DFT results

GFN1-xTB (tight binding) predicts that HfSi4C3Ge2 (I-4m2) (remark: doubtful: it relaxed to a cell whose proportions differ from the given one's by over 8%) has a C33 of 149.1 GPa, a C44 of 49.31 GPa, a ν_VRH of 0.343, a polycrystalline longitudinal sound velocity of 6.205 km/s, a S-wave velocity of the polycrystalline material of 3.033 km/s and a Debye temperature from elastic constants of 404.0 K.

revPBE gives an isolated sheet of PtSe₂ (strained +2.4% along both in-plane axes) a conduction band minimum below the vacuum level of 4.5 eV.

MACE-MPA-0 (machine-learned potential) gives HfNb₃O₈ (Immm) (remark: without LO-TO splitting) a top zone-centre optical mode of 567 cm^-1.

PBE gives RuCoNiSi₆ (P3m1) (5 GPa) an average volume per atom of 13 Å3/atom.